We ran PBE on Ca<sub>2</sub>PtZn (0 1 0) (Amm2, orthorhombic) (8.5 Å slab) and found that its WF is 3.0 eV. When a (100)-cut slab of SnO<sub>2</sub> (tin dioxide) (ca. 11 Å thick, outermost oxygen exchanged for sulfur) is calculated with PBE, the WF is 5.7 eV. In the lab, WN (phase not stated) shows a work function of 5 eV (capacitor top electrode material). We ran PBEsol on the (10-10) surface of WN (P63mc) (7.5 Å film) and found that its WF is 4.4 eV. We ran LDA on cubic scandium nitride (0 0 1) (11.2 Å slab) and found that its WF is 3.9 eV. When Ag (Fm-3m) is measured, the work function is 4.64 eV. When 4H hexagonal silver (0001) (11.7 Å slab) is calculated with LDA (remark: doubtful: the k-mesh, or the interpolation on it, may be too coarse), the WF is 4.9 eV. We ran PBE on CuAs<sub>2</sub> (1 0 0) (Pnnm, orthorhombic) (11.9 Å slab) and found that its WF is 4.3 eV. When IrCo<sub>2</sub>Pt (1 0 0) (I-4m2, tetragonal) (7.3 Å slab) is calculated with PBEsol, the WF is 5.2 eV. When a (11-20)-cut slab of CaAl<sub>2</sub>Si<sub>2</sub> (ca. 8 Å thick, outermost calcium exchanged for lithium) is calculated with PBE, the WF is 4.8 eV. When a (001) film of Ta2NbGe4Si2 (about 13 Å thick (on the ordered crystal's own axes), with Ti for the outermost Ge) is calculated with PBEsol, the WF is 4.9 eV. When WMo (1 0 0) (Cmmm, orthorhombic) (9.4 Å slab) is calculated with PBE, the WF is 3.4 eV. When a (001) film of PaC2 (about 9 Å thick) is calculated with LDA, the WF is 4.7 eV. When the (1 0 0) face of TaP<sub>2</sub> (tantalum diphosphide) (C2/m, monoclinic) (7.7 Å slab) is calculated with PBEsol, the WF is 3.9 eV. When RbMoRuAs<sub>2</sub> (1 0 0) (I-4m2, tetragonal) (5.8 Å slab) is calculated with PBEsol, the WF is 3.7 eV. When the (11-20) face of CrP (chromium phosphide) (P6<sub>3</sub>/mmc, hexagonal) (9.1 Å slab) is calculated with LDA (remark: doubtful), the WF is 4.9 eV. When InCo (1 1 0) (Pm-3m, cubic) (13.0 Å slab) is calculated with PBEsol, the WF is 4.7 eV. When the (110) surface of Fe3Si (Fm-3m) (5.9 Å film) is calculated with PBEsol, the WF is 4.9 eV. We ran optB88-vdW on an isolated sheet of WAsBr (P6<sub>3</sub>mc, hexagonal) (2L) (remark: doubtful) and found that its WF is 5.8 eV. When an isolated sheet of TaS<sub>2</sub> (tantalum disulfide) is calculated with LDA, the WF is 6.1 eV. When Fe<sub>4</sub>Co (0 0 1) (I4/mmm, tetragonal) (7.0 Å slab) is calculated with PBEsol, the WF is 4.0 eV. We ran PBEsol on CuGaAl (1 1 0) (F-43m, cubic) (12.2 Å slab) and found that its WF is 4.5 eV. We ran LDA on a germanium-on-bismuth substitution (GeBi) (site 2 of 3) in a sheet of In<sub>2</sub>SbBi (1 out of 6) (remark: doubtful) and found that its WF is 4.9 eV. When MoN (phase not stated) is measured, the work function is 5.33 eV (capacitor top electrode material). We ran PBE on the (10-10) surface of NiAs-type MoN (P63/mmc) (10.0 Å film) and found that its WF is 4.1 eV. When the (100) surface of NbPSe (Immm) (6.9 Å film) is calculated with PBEsol, the WF is 4.8 eV. We ran PBEsol on the (1 1 0) face of NbP (niobium phosphide) (I4<sub>1</sub>md, tetragonal) (3.5 Å slab) and found that its WF is 4.3 eV. When La<sub>3</sub>Ga (1 1 1) (Pm-3m, cubic) (14.3 Å slab) is calculated with PBE, the WF is 3.0 eV. When the (1 0 0) face of LuNi<sub>2</sub>B<sub>2</sub>C (lutetium nickel borocarbide) (I4/mmm, tetragonal) (5.1 Å slab) is calculated with PBE, the WF is 4.0 eV. When Mg<sub>3</sub>Au (0001) (P6<sub>3</sub>/mmc, hexagonal) (17.0 Å slab) is calculated with revPBE+D3(BJ), the WF is 3.2 eV. We ran RPBE on a (001)-cut slab of PdAg<sub>2</sub> (≈9-Å-thick layer, film plane {110} in the underlying cubic frame) and found that its WF is 3.8 eV. When the (110) surface of rock-salt YBi (Fm-3m) (6.6 Å film) is calculated with vdW-DF-cx, the WF is 3.6 eV. We ran LDA on a (110) film of CoFe (about 8 Å thick) and found that its WF is 4.4 eV. When LaPd<sub>2</sub>In (10-10) (P6<sub>3</sub>/mmc, hexagonal) (8.0 Å slab) is calculated with PBEsol, the WF is 3.4 eV. When Co<sub>2</sub>PtPd (1 1 0) (Pmmm, orthorhombic) (4.4 Å slab) is calculated with PBE, the WF is 5.1 eV.